DFT results

monoclinic La3Al4Ge2 (space group C2/m), (010)-oriented surface, slab thickness = 8.6 Å by rev-vdW-DF2 => density of states within about 0.2 eV of the Fermi level 0.619 states/eV per atom
tetragonal Ti2Rh3 (space group I4/mmm), (001)-oriented surface, slab thickness = 7.5 Å by DFT-r2SCAN => density of states within about 0.2 eV of the Fermi level 0.965 states/eV per atom
tetragonal RuCoCu2 (space group P4/mmm), (110)-oriented surface, slab thickness = 8.8 Å by DFT-PBEsol => density of states within about 0.2 eV of the Fermi level 1.247 states/eV per atom, spin polarisation near the Fermi level -18.15 %, largest spin moment on one atom 1.826 μB
orthorhombic CaLa3Pt2 (space group Pmc21) by DFT-PBEsol => density of states within about 0.4 eV of the Fermi level 0.968 states/eV per atom
MgHfPt2Sb2 (space group I-42d), (110) surface, 11.1 Å film by PET-MAD-S 1.6 (machine-learned potential) => surface energy 1.22 J/m2
orthorhombic CsVSe3 (space group C2221), (110)-oriented surface, slab thickness = 12.9 Å by DFT-r2SCAN => mean distance to the nearest neighbour 2.599 Å, distance between the film's outermost nuclei 10.66 Å, shortest distance between two atoms 2.292 Å
Cs4IrS2O2 (space group P-1) by DFT-r2SCAN => energy of formation -1.15 eV/atom
Hg3STe2 (space group Imm2), (100) surface, 4.5 Å film by optPBE-vdW => electron affinity 4.30 eV
orthorhombic ZrTi2GeO8 (space group Cmm2) by r2SCAN+rVV10 => energy of formation -3.05 eV/atom
orthorhombic ordered Ta0.75Nb0.25P (space group Imm2), neutral vacancy on the P sublattice (V_P) (next to 1 Nb and 5 Ta), 32-site supercell, all Δμ = 0 relative to the elemental phases by DFT-PBEsol => defect formation energy 4.48 eV
monoclinic SrAs3 (space group C2/m), Si dopant on an As site (Si_As) (3-fold site), 1 out of 48 by rMS-RPBEl => density of states within about 0.4 eV of the Fermi level 0.095 states/eV per atom
Pb3O4 (space group P42/mbc), Cr substituting for Pb (6-fold site), 1 in 12 by DFT-HSE06 (remark: doubtful: it includes the strain energy of another functional's geometry) => substitution energy -2.66 eV
hexagonal Hf4AuZnC2 (space group P-6m2), neutral Zn-on-Hf antisite (Zn_Hf) (site 1 of 2), calculated in a cell of 32 atoms by OFR2 => density of states within about 0.4 eV of the Fermi level 0.579 states/eV per atom
LiSbS (space group P21/m), (100) surface, 8.8 Å film by r2SCAN+D4 => ionization energy 4.78 eV
triclinic ordered GaAs0.375Sb0.625 (space group P1), neutral vacancy on the Ga sublattice (V_Ga) (site 6 of 8), calculated in a cell of 32 atoms by DFT-r2SCAN => density of states within about 0.4 eV of the Fermi level 0.216 states/eV per atom
hexagonal NaTlO2 (space group P63/mmc), Pb dopant on a Na site (Pb_Na), 1 out of 8 by DFT-HSE06 => calculated widest gap near the Fermi level 0.961 eV, calculated gap between filled and empty levels 0.000 eV
hexagonal Y3NiAl3Ge2 (space group P-62m), (10-10)-oriented surface, slab thickness = 17.9 Å by optB86b-vdW (remark: doubtful: it includes the strain energy of another functional's geometry) => surface energy 1.32 J/m2
tetragonal YRuSn3 (space group I4mm) by DFT-r2SCAN => energy of formation -0.32 eV/atom
monoclinic ordered ZrS1.5Se0.5 (space group C2/m), Te dopant on a Se site (Te_Se), 1 out of 6 by PET-OMat-S (machine-learned potential) (remark: doubtful: it includes the strain energy of another functional's geometry) => substitution energy 0.72 eV
tetragonal Ti2C (space group I41/amd), Sb dopant on a Ti site (Sb_Ti), 1 out of 16 by DFT-r2SCAN => substitution energy 3.24 eV
rhombohedral Zn5S2SeTe2 (space group R3m), (11-20)-oriented surface, slab thickness = 6.0 Å by DFT-HSE06 => electron affinity 3.16 eV
rhombohedral Ba3Y4O9 (space group R3), La dopant on a Ba site (La_Ba) (site 3 of 3), 11.1% La doping by r2SCAN+D3(BJ) => net spin moment of the cell 1 μB, largest spin moment on one atom 0.072 μB
trigonal ordered Al0.5Ga0.5N (space group P3m1), neutral vacancy on the Al sublattice (V_Al) (site 1 of 2), 32-site supercell, all Δμ = 0 relative to the elemental phases by rSCAN (remark: doubtful: it includes the strain energy of another functional's geometry) => defect formation energy 9.07 eV
hexagonal MnSn (space group P6/mmm), (10-11)-oriented surface, slab thickness = 4.2 Å by MACE-MPA-0 (machine-learned potential) => surface energy 1.20 J/m2